DFT results

[PBEsol on rescaled r2SCAN geometries] copper [Fm-3m, No. 225], pair of substitutional Rh and F atoms on the Cu sublattice, 108-site supercell, 2.97 Å apart on lattice sites 2.53 Å apart, no shared host neighbours (remark: the same calculation in r2SCAN missed its lab check on indium's pairs in Cu and Ag): binding energy of the complex (positive if association is favoured) = -0.136 eV